Calculated properties

thortveitite-type Mg2As2O7 (C2/m) was studied in DFT-PBEsol, where its minimum first-shell coordination distance d_min of Mg equals 2.048 Å and its d_max from Mg to its first coordination shell equals 2.166 Å.